Calculated properties

Nb5C2N3 (P-6m2) by r2SCAN => lattice constant a 2.993 Å, lattice constant c 14.32 Å, density 7.930 g/cm³, mean distance to the nearest neighbour 2.232 Å